DFT results

## Co4GdB [P6/mmm]
r2SCAN+DMFT at 600 K with a fixed double counting results
relative resistivity variation (assumed scattering rate 1/τ → 0.1/τ): 35 %
electronic contribution to the thermal conductivity of the paramagnetic phase at 600 K (DMFT): 17.1 W/m-K

## Al5FeTc4 [Pmmm], temperature: 600
PET-OMat, anharmonic (SCPH), on a structure that the potential relaxed and DFT didn't results
lowest static phonon frequency in the supercell at 600 K (SCPH, machine-learned potential): -36 cm⁻¹
SCPH static frequency of the lowest cell-doubling phonon at 600 K with an MLIP: -36 cm⁻¹
static-limit frequency of the softest q = 0 optical phonon at 600 K from SCPH with a machine-learned force field: 77 cm⁻¹
SCPH anharmonicity parameter σ at T = 600 K with quantum nuclear motion, using a machine-learning interatomic potential: 0.62
V(600 K) from SCPH with an ML potential: 14.18 Å^3/atom
onset temperature of phonon stability (SCPH, ML potential): 2440 K

## Ca5P3O12 [P6_3/m]
DFT (r2SCAN) results
volumetric mass density: 3.04 g/cm³
energy relative to competing phases: 39 meV atom⁻¹
atomisation energy per atom: 5.81 eV per atom
total density of states (TDOS) at E_F: 0.05 per eV per atom

## Ho2Ge2O7 [Fd-3m]
DFT (r2SCAN) results
remark: 4f moments left out
magnetic moment per atom: 0.0 Bohr magnetons per atom

## Pd7Cu [Fm-3m]
OFR2 results
volumetric mass density: 11.77 g/cm³
total density of states (TDOS) at E_F: 1.77 per eV per atom

## Al2Co2Si [P-3m1]
DFT (r2SCAN) results
volumetric mass density: 5.26 g/cm³
energy relative to competing phases: 31 meV atom⁻¹
atomisation energy per atom: 4.71 eV per atom
total density of states (TDOS) at E_F: 0.59 per eV per atom

## Tc4Al11 [P-1]
DFT (r2SCAN) results
volumetric mass density: 5.10 g/cm³
energy relative to competing phases: -48 meV atom⁻¹
atomisation energy per atom: 4.81 eV per atom
total density of states (TDOS) at E_F: 0.33 per eV per atom

## Mo2O3 [R-3c], temperature: 300, mass of: Mo, mass: 27.0
Boltzmann equation in the hybrid HSE06, with Mo's mass set to 27 results
mean frequency-normalised phonon broadening at 300 K from HSE06 Boltzmann transport with one element's atomic mass artificially changed: 0.26 %
κ_C/(κ_P + κ_C) at T = 300 K (phonon BTE, HSE06, mass substitution on one element): 0.43 %
HSE06-BTE ratio of four-phonon to total scattering for heat-conducting modes at T = 300 K, with the mass of one atomic species altered: 1.3 %
MFP above which phonons carry half of the heat at 300 K (HSE06 Boltzmann transport, mass of one element altered): 81.0 nm

## (131) Ti2ScN2 surface [C2/m]
DFT (r2SCAN) results
γ_surf: 1.6 J m⁻²

## (510) Sn4Pd2Sr surface [Cmcm]
r2SCAN+rVV10 results
γ_surf: 0.9 J m⁻²

## (0001) Ga2SrSb2O7 surface [R32]
DFT (r2SCAN) results
γ_surf: 0.8 J m⁻²

## Na2RbAsO4 [I-42m]
DFT (r2SCAN) results
V/N: 16 Å^3/atom